Calculated properties

TiReS2Se2, 2D form by DFT-LDA (remark: doubtful) → E_vac − E_F 5.77 eV
orthorhombic BaSc2TiO6 (Imm2, No. 44) by GGA-PBEsol → polycrystalline shear wave velocity 3.542 km s⁻¹, θ_D from elastic constants 506.9 K
orthorhombic CdHgZnTe3 (Imm2, No. 44) by GGA-PBEsol (remark: doubtful: the gap is so narrow that the bands may be inverted) → electron effective mass 0.02 m_e
In4Ga2Se5S, 2D form, +1.5% in-plane biaxial strain by PBE0@PBE → computed VBM–CBM gap 2.89 eV
monoclinic GeBiSbTe4 (C2/m, No. 12), -2.4% (001) biaxial strain by GGA-PBEsol → unit-cell edge length a 25.80 Å, unit cell dimension b 4.159 Å, unit cell dimension c 7.668 Å, mass density 7.435 g cm⁻³, nearest-neighbor distance averaged over all atoms 2.968 Å, minimum first-shell distance around Sb 2.976 Å
Fe2Pt2PdNi (Cm) by PET-OMat-S (machine-learned potential) → G_H 108.6 GPa, Young's modulus E in the Hill approximation 265.5 GPa
rhombohedral BNbSi2 (R3m, No. 160), at a pressure of 8 GPa by GGA-PBEsol → DOS near E_F (about ±0.2 eV) 0.426 states/eV per atom, mean carrier speed at the Fermi energy 5.207 10⁵ m/s
orthorhombic ordered RbCl0.6Br0.4 (Immm, No. 71) by optB88-vdW (remark: doubtful) → harmonic average of the effective mass of holes over crystal directions 1.918 m_e
rock salt CsI by r²SCAN → electron effective mass 0.36 m_e [measured: CsI (CsCl type, Pm-3m): electron mass = 0.42 m_e (band mass, not polaron mass)]
akimotoite (MgSiO3) (R-3, No. 148), +1.5% (0001) biaxial strain by r²SCAN → computed minimum direct band gap 6.730 eV [measured: unstrained MgSiO3 (enstatite, Pbca): band gap = 8.8 eV (300 K, normal-incidence specular reflectance)]
tetragonal Zr2CN (P4/mmm, No. 123) by GGA-PBEsol → mass density 7.050 g cm⁻³, nearest-neighbor distance averaged over all atoms 2.307 Å
trigonal ordered In0.5Al0.5N (P3m1, No. 156) by HSE06@PBE → computed VBM–CBM gap 2.15 eV [measured: In0.5Al0.5N (alloy, wurtzite, P63mc): optical gap = 2.56 eV (film, sputtered on sapphire, degenerate n-type 10^20-10^21 cm-3, Burstein-Moss shifted)]